DFT results

At the r2SCAN level, Cu2HgS4Sn in Pmn2_1, #31 (at 300 K) shows a median mean free path of heat-carrying phonons of 68 nm, a median group velocity of heat-carrying phonons of 1.8 km s⁻¹ and a median lifetime of the phonons responsible for heat conduction of 35 ps.
At the r2SCAN level, O11Sr4Zr4 in P1, #1 (at 300 K) shows a median mean free path of heat-carrying phonons of 23 nm, a median group velocity of heat-carrying phonons of 3.2 km s⁻¹ and a median lifetime of the phonons responsible for heat conduction of 5.0 ps.
According to r2SCAN+rVV10, Ca6TeSe5 in C2/m (at 600 K) has a median mean free path of heat-carrying phonons of 24 nm, a median group velocity of heat-carrying phonons of 2.5 km s⁻¹ and a median lifetime of the phonons responsible for heat conduction of 8.9 ps.
According to r2SCAN+rVV10, InSiTe3 in P-31m, #162 (at 600 K) has a median mean free path of heat-carrying phonons of 19 nm, a median group velocity of heat-carrying phonons of 1.9 km s⁻¹ and a median lifetime of the phonons responsible for heat conduction of 8.8 ps.
At the r2SCAN level, Al2CO in I-42d, #122 (at 600 K) shows a median mean free path of heat-carrying phonons of 15 nm, a median group velocity of heat-carrying phonons of 5.4 km s⁻¹ and a median lifetime of the phonons responsible for heat conduction of 2.6 ps.
At the r2SCAN+U level, MnO3Si in Pbcn, #60 (at 300 K) shows a median mean free path of heat-carrying phonons of 2.5 nm, a median group velocity of heat-carrying phonons of 2.4 km s⁻¹ and a median lifetime of the phonons responsible for heat conduction of 1.1 ps.
According to r2SCAN, CaFe2O4-type O4SrY2 (at 300 K) has a median mean free path of heat-carrying phonons of 19 nm, a median group velocity of heat-carrying phonons of 3.1 km s⁻¹ and a median lifetime of the phonons responsible for heat conduction of 5.8 ps.
At the r2SCAN+U level, rhombohedral CoF6Zr (at 300 K) shows a median mean free path of heat-carrying phonons of 6.2 nm, a median group velocity of heat-carrying phonons of 2.4 km s⁻¹ and a median lifetime of the phonons responsible for heat conduction of 2.5 ps.